Calculated properties

Mg4VO5 (P6_3/mmc) was studied in Boltzmann equation in r2SCAN+U (remark: without scattering by spins), where its average lattice thermal conductivity at room temperature (r2SCAN+U) equals 25.9 W m-1 K-1.
FeAl(BO3)2 (R-3) (temperature: 300) was studied in Boltzmann equation in r2SCAN+U (remark: without scattering by spins), where its average lattice thermal conductivity at room temperature (r2SCAN+U) equals 21.0 W m-1 K-1, its smallest principal value of the lattice thermal conductivity tensor at room temperature from the Boltzmann transport equation with r²SCAN+U equals 18.96 W m-1 K-1 and its κ_lat anisotropy ratio (max/min) at room temperature from BTE calculations using r2SCAN with a Hubbard U correction equals 1.16.